DFT results

Crystal; System; Method; Remark; Result
bare Cu(111) slab; "reaction [CO2]H* + RuO4 → [CO2]ORuO2(OH)* at a full inhibitor layer of HCOOH (bound by HCOOH → CHO2* + ½ H2; 6.7 per nm²), A = 1.48 nm², P = 10 Pa"; transition-state theory on r2SCAN+rVV10; "not checked against measurements; with estimated vibrations"; "log10 of the net rate per site in s⁻¹ at 150 °C, ignoring competing reactions -1.5; log10 of the net rate per site in s⁻¹ at 250 °C, ignoring competing reactions 1.3; log10 of the net rate per site in s⁻¹ at 350 °C, ignoring competing reactions 2.5"
SiH₄ on chlorinated monoclinic HfO₂(1̄11) with 2.3 terminal and 6.9 bridging Cl per nm²; associative (non-dissociative) adsorption at 0.76 nm⁻²; RPA@PBEsol//r2SCAN+rVV10; not checked against measurements; energy of adsorption, negative when adsorption is favorable -0.15 eV
gas-phase Zr(SH)₂⁺ production via e⁻ + Zr(SH)₃ → Zr(SH)₂⁺ + SH + 2e⁻; -; CCSD(T)//ωB97X-D3(BJ); not checked against measurements; thermochemical threshold at 0 K 10.86 eV
a shorted capacitor of polar (Pca21) Hf0.5Zr0.5O2 (111) between Ru(0001) electrodes; 6 cation planes thick, ordered alloy, hcp Ru strained to fit the film, abrupt single-domain model, polarization counted from cubic fluorite, with Nb in place of all the outermost cations and 1/2 O added for each outermost cation at its top interface, polarized away from the top interface, planes counted from the interface that the polarization points away from; r2SCAN+rVV10; not checked against measurements; "average Bader charge of the cations in cation plane 1 2.75 e; average Bader charge of the cations in cation plane 2 2.67 e; average Bader charge of the cations in cation plane 3 2.67 e; average Bader charge of the cations in cation plane 4 2.67 e; average Bader charge of the cations in cation plane 5 2.67 e; average Bader charge of the cations in cation plane 6 2.51 e"